Calculated properties

Task: estimate the r²SCAN result for LiB15 (lithium boride) [Imma, #74].
Answer: onset of interband transitions 1.72 eV, αs (opaque sample) 72 %, visible light transmittance of a 10 nm film 63 %, spectral width of the hyperbolic regime 0.00 eV and average interband dielectric loss factor ε″ over the 800–2500 nm band 0.25

Task: estimate the r²SCAN result for intermetallic Mg5Pd [P4/mmm, #123].
Answer: mean net atomic charge of Mg from Bader analysis 0.52 e and mean net atomic charge of Pd from Bader analysis -2.59 e